Calculated properties

ωB97M-V//r2SCAN+rVV10 run on NH3/GaAs(110)-(OH,H) with one OH on every top Ga and one H on every top As, coverage 0.74 per nm², intact (remark: not checked against measurements; the surface is metastable, as it has a lower form; at best metastable, as a reacted form is lower in r2SCAN+rVV10; a bond of the surface opens) finished: adsorption energy (negative if bound) = -0.68 eV
HSE06-D3//r2SCAN+rVV10 run on NEtMe2 adsorbed on hydroxylated α-Al2O3(0001), with 15.3 bridging OH per nm², coverage 0.73 per nm², intact (remark: not checked against measurements) finished: adsorption energy (negative if bound) = -0.75 eV
vdW-DF2 run on Cr(CO)6(ads) on clean Mo(110), coverage 0.89 per nm², intact (remark: the same calculation in r2SCAN+rVV10 missed its lab check) finished: adsorption energy (negative if bound) = -1.92 eV
RPBE run on Si2H6 adsorbed at the bare (100) face of cubic TaN, distorted, coverage 0.65 per nm², intact (remark: the same calculation in r2SCAN+rVV10 missed its lab check; distant slab atoms move, so it may depend on the cell's size; the thin slab distorts; the surface is metastable, as it has a lower form; at best metastable, as a reacted form is lower in r2SCAN+rVV10) finished: adsorption energy (negative if bound) = -0.33 eV